{"formula": "Co2IrSc", "sg": "P4/mmm", "xc": "DFT-PBEsol", "elastic constant C13 [GPa]": 168.5, "elastic constant C33 [GPa]": 293.8, "elastic constant C44 [GPa]": 131.4, "νH": 0.310, "longitudinal acoustic velocity (polycrystalline average) [km s⁻¹]": 5.441, "transverse acoustic velocity vT in polycrystalline form [km s⁻¹]": 2.853}
{"formula": "MgScS2", "sg": "R-3m", "xc": "DFT-r2SCAN", "elastic constant C13 [GPa]": 55.22, "elastic constant C33 [GPa]": 160.5, "elastic constant C44 [GPa]": 66.31, "νH": 0.230, "longitudinal acoustic velocity (polycrystalline average) [km s⁻¹]": 7.348, "transverse acoustic velocity vT in polycrystalline form [km s⁻¹]": 4.350}
{"formula": "CaCdLa", "sg": "I4mm", "xc": "DFT-PBEsol", "elastic constant C13 [GPa]": 28.92, "elastic constant C33 [GPa]": 44.84, "elastic constant C44 [GPa]": 25.56, "νH": 0.270, "longitudinal acoustic velocity (polycrystalline average) [km s⁻¹]": 3.193, "transverse acoustic velocity vT in polycrystalline form [km s⁻¹]": 1.793}
{"formula": "Fe4GaGeIr2", "sg": "P-4m2", "xc": "DFT-PBEsol", "elastic constant C13 [GPa]": 206.4, "elastic constant C33 [GPa]": 268.8, "elastic constant C44 [GPa]": 115.6, "highest spin magnetic moment among all atomic sites [μ_B]": 2.805, "νH": 0.363, "longitudinal acoustic velocity (polycrystalline average) [km s⁻¹]": 5.056}
{"formula": "Al2FeMgRh4", "sg": "P4/mmm", "xc": "DFT-HSE06", "elastic constant C13 [GPa]": 116.4, "elastic constant C33 [GPa]": 335.6, "elastic constant C44 [GPa]": 115.1, "highest spin magnetic moment among all atomic sites [μ_B]": 3.704, "νH": 0.254, "longitudinal acoustic velocity (polycrystalline average) [km s⁻¹]": 6.396}
{"formula": "Co2Pt7", "sg": "P-31m", "xc": "DFT-r2SCAN", "elastic constant C13 [GPa]": 166.7, "elastic constant C33 [GPa]": 379.7, "elastic constant C44 [GPa]": 75.66, "highest spin magnetic moment among all atomic sites [μ_B]": 2.247, "νH": 0.332, "longitudinal acoustic velocity (polycrystalline average) [km s⁻¹]": 4.429}
{"formula": "H6PdSr", "sg": "R-3m", "xc": "DFT-PBEsol", "elastic constant C13 [GPa]": 22.50, "elastic constant C33 [GPa]": 62.73, "elastic constant C44 [GPa]": 25.12, "median photon energy of the optical transitions [eV]": 4.393, "νH": 0.227, "longitudinal acoustic velocity (polycrystalline average) [km s⁻¹]": 4.131}
{"formula": "NiPt2Zr", "sg": "I4/mmm", "xc": "DFT-PBEsol", "elastic constant C13 [GPa]": 179.8, "elastic constant C33 [GPa]": 339.1, "elastic constant C44 [GPa]": 109.2, "νH": 0.317, "longitudinal acoustic velocity (polycrystalline average) [km s⁻¹]": 4.885, "transverse acoustic velocity vT in polycrystalline form [km s⁻¹]": 2.529}
{"formula": "CrNV2Zn", "sg": "P4/mmm", "xc": "DFT-PBEsol", "elastic constant C13 [GPa]": 145.6, "elastic constant C33 [GPa]": 419.0, "elastic constant C44 [GPa]": 80.39, "νH": 0.367, "longitudinal acoustic velocity (polycrystalline average) [km s⁻¹]": 6.854, "transverse acoustic velocity vT in polycrystalline form [km s⁻¹]": 3.143}
{"formula": "Al2As3In4P3", "sg": "P3m1", "xc": "DFT-PBEsol", "elastic constant C13 [GPa]": 37.10, "elastic constant C33 [GPa]": 126.3, "elastic constant C44 [GPa]": 28.13, "νH": 0.289, "hardness (Vickers, empirical estimate) [GPa]": 4.920, "longitudinal acoustic velocity (polycrystalline average) [km s⁻¹]": 4.878}
{"formula": "BeNa2P2Sn", "sg": "P3m1", "xc": "DFT-PBEsol", "elastic constant C13 [GPa]": 12.11, "elastic constant C33 [GPa]": 58.61, "elastic constant C44 [GPa]": 6.38, "νH": 0.289}
{"formula": "BaNbP2", "sg": "R-3m", "xc": "DFT-PBEsol", "elastic constant C13 [GPa]": 67.75, "elastic constant C33 [GPa]": 177.4, "elastic constant C44 [GPa]": 80.43, "νH": 0.256, "longitudinal acoustic velocity (polycrystalline average) [km s⁻¹]": 5.326, "transverse acoustic velocity vT in polycrystalline form [km s⁻¹]": 3.050}
{"formula": "AgAlTe4Zn2", "sg": "I-42m", "xc": "DFT-r2SCAN", "elastic constant C13 [GPa]": 40.06, "elastic constant C33 [GPa]": 66.45, "elastic constant C44 [GPa]": 28.72, "νH": 0.310, "longitudinal acoustic velocity (polycrystalline average) [km s⁻¹]": 3.764, "transverse acoustic velocity vT in polycrystalline form [km s⁻¹]": 1.976}
{"formula": "Fe2GaC", "sg": "P63/mmc", "xc": "DFT-r2SCAN", "remark": "not the ground state", "elastic constant C13 [GPa]": 127.5, "elastic constant C33 [GPa]": 300.3, "elastic constant C44 [GPa]": 81.18, "highest spin magnetic moment among all atomic sites [μ_B]": 1.603, "νH": 0.300, "longitudinal acoustic velocity (polycrystalline average) [km s⁻¹]": 6.267}
{"formula": "SrPbO2", "sg": "P-3m1", "xc": "DFT-PBEsol", "elastic constant C13 [GPa]": 53.29, "elastic constant C33 [GPa]": 209.4, "elastic constant C44 [GPa]": 30.66, "νH": 0.366, "longitudinal acoustic velocity (polycrystalline average) [km s⁻¹]": 4.011, "transverse acoustic velocity vT in polycrystalline form [km s⁻¹]": 1.841}
{"formula": "ClH2La", "sg": "R-3m", "xc": "r2SCAN+D3(BJ)", "elastic constant C13 [GPa]": 9.99, "elastic constant C33 [GPa]": 38.35, "elastic constant C44 [GPa]": 9.97, "νH": 0.245}
{"formula": "CdPbTe2", "sg": "P4/mmm", "xc": "SG4", "elastic constant C13 [GPa]": 15.32, "elastic constant C33 [GPa]": 119.5, "elastic constant C44 [GPa]": 12.56, "νH": 0.303, "longitudinal acoustic velocity (polycrystalline average) [km s⁻¹]": 3.167, "transverse acoustic velocity vT in polycrystalline form [km s⁻¹]": 1.683}
{"formula": "NbSe", "sg": "P63/mmc", "xc": "DFT-r2SCAN", "elastic constant C13 [GPa]": 125.3, "elastic constant C33 [GPa]": 291.7, "elastic constant C44 [GPa]": 146.2, "νH": 0.274, "longitudinal acoustic velocity (polycrystalline average) [km s⁻¹]": 5.773, "transverse acoustic velocity vT in polycrystalline form [km s⁻¹]": 3.222}
{"formula": "Au3Ag", "sg": "I4/mmm", "xc": "DFT-HSE06", "elastic constant C13 [GPa]": 118.7, "elastic constant C33 [GPa]": 152.5, "elastic constant C44 [GPa]": 40.06, "νH": 0.399, "longitudinal acoustic velocity (polycrystalline average) [km s⁻¹]": 3.187, "transverse acoustic velocity vT in polycrystalline form [km s⁻¹]": 1.305}
{"formula": "CoGdIn5", "sg": "P4/mmm", "xc": "DFT-PBEsol", "elastic constant C13 [GPa]": 48.71, "elastic constant C33 [GPa]": 135.8, "elastic constant C44 [GPa]": 37.96, "highest spin magnetic moment among all atomic sites [μ_B]": 6.998, "νH": 0.268, "longitudinal acoustic velocity (polycrystalline average) [km s⁻¹]": 3.916}
{"formula": "ZrGe2O6", "sg": "P-31m", "xc": "DFT-r2SCAN", "elastic constant C13 [GPa]": 156.7, "elastic constant C33 [GPa]": 324.6, "elastic constant C44 [GPa]": 149.8, "νH": 0.273, "longitudinal acoustic velocity (polycrystalline average) [km s⁻¹]": 8.304, "transverse acoustic velocity vT in polycrystalline form [km s⁻¹]": 4.641}
{"formula": "Co4FeNi", "sg": "P6/mmm", "xc": "rVV10", "elastic constant C13 [GPa]": 102.5, "elastic constant C33 [GPa]": 379.5, "elastic constant C44 [GPa]": 39.68, "highest spin magnetic moment among all atomic sites [μ_B]": 2.608, "magneto-crystalline anisotropy energy per atom (positive values indicate an easy axis) [meV/atom]": -0.062, "K_MCA (> 0 for an easy axis) [MJ/m³]": -0.878}
{"formula": "CaCu2Al", "sg": "R-3m", "xc": "DFT (LDA)", "elastic constant C13 [GPa]": 22.39, "elastic constant C33 [GPa]": 82.52, "elastic constant C44 [GPa]": 19.17, "νH": 0.265, "longitudinal acoustic velocity (polycrystalline average) [km s⁻¹]": 5.038, "transverse acoustic velocity vT in polycrystalline form [km s⁻¹]": 2.847}
{"formula": "Au2NiSn", "sg": "P4/mmm", "xc": "DFT-HSE06", "elastic constant C13 [GPa]": 117.0, "elastic constant C33 [GPa]": 153.1, "elastic constant C44 [GPa]": 15.45, "νH": 0.436, "longitudinal acoustic velocity (polycrystalline average) [km s⁻¹]": 3.373, "transverse acoustic velocity vT in polycrystalline form [km s⁻¹]": 1.134}
{"formula": "Cl6MgSn", "sg": "P312", "xc": "DFT-r2SCAN", "elastic constant C13 [GPa]": 23.08, "elastic constant C33 [GPa]": 72.10, "elastic constant C44 [GPa]": 21.58, "νH": 0.261, "longitudinal acoustic velocity (polycrystalline average) [km s⁻¹]": 4.538, "transverse acoustic velocity vT in polycrystalline form [km s⁻¹]": 2.580}
{"formula": "CMo2Zn", "sg": "R-3m", "xc": "DFT-r2SCAN", "elastic constant C13 [GPa]": 145.6, "elastic constant C33 [GPa]": 261.1, "elastic constant C44 [GPa]": 60.50, "νH": 0.312, "longitudinal acoustic velocity (polycrystalline average) [km s⁻¹]": 5.869, "transverse acoustic velocity vT in polycrystalline form [km s⁻¹]": 3.067}
{"formula": "Al4As5In2P", "sg": "P3m1", "xc": "SOGGA", "elastic constant C13 [GPa]": 38.04, "elastic constant C33 [GPa]": 139.8, "elastic constant C44 [GPa]": 26.67, "νH": 0.295, "hardness (Vickers, empirical estimate) [GPa]": 4.990, "longitudinal acoustic velocity (polycrystalline average) [km s⁻¹]": 5.142}
{"formula": "BaPbPCl", "sg": "R3m", "xc": "DFT-r2SCAN", "elastic constant C13 [GPa]": 13.35, "elastic constant C33 [GPa]": 23.77, "elastic constant C44 [GPa]": 10.77, "νH": 0.265, "longitudinal acoustic velocity (polycrystalline average) [km s⁻¹]": 2.748, "transverse acoustic velocity vT in polycrystalline form [km s⁻¹]": 1.555}
{"formula": "Li3S3TeV", "sg": "R3m", "xc": "DFT-r2SCAN", "elastic constant C13 [GPa]": 8.98, "elastic constant C33 [GPa]": 13.77, "elastic constant C44 [GPa]": 9.26, "νH": 0.286, "longitudinal acoustic velocity (polycrystalline average) [km s⁻¹]": 2.967, "transverse acoustic velocity vT in polycrystalline form [km s⁻¹]": 1.623}
{"formula": "CdHgMgS3", "sg": "P3m1", "xc": "DFT-PBEsol", "elastic constant C13 [GPa]": 42.13, "elastic constant C33 [GPa]": 91.58, "elastic constant C44 [GPa]": 14.60, "νH": 0.370, "longitudinal acoustic velocity (polycrystalline average) [km s⁻¹]": 4.078, "transverse acoustic velocity vT in polycrystalline form [km s⁻¹]": 1.850}
{"formula": "Ag2Nb", "sg": "P6/mmm", "xc": "DFT-HSE06", "elastic constant C13 [GPa]": 53.60, "elastic constant C44 [GPa]": 38.31, "νH": 0.297, "longitudinal acoustic velocity (polycrystalline average) [km s⁻¹]": 4.804, "transverse acoustic velocity vT in polycrystalline form [km s⁻¹]": 2.580, "elastic Debye temperature θD [K]": 332.7}
{"formula": "PdY2Zn", "sg": "P4/mmm", "xc": "DFT-r2SCAN", "elastic constant C13 [GPa]": 53.82, "elastic constant C33 [GPa]": 112.3, "elastic constant C44 [GPa]": 33.06, "νH": 0.306, "longitudinal acoustic velocity (polycrystalline average) [km s⁻¹]": 4.328, "transverse acoustic velocity vT in polycrystalline form [km s⁻¹]": 2.288}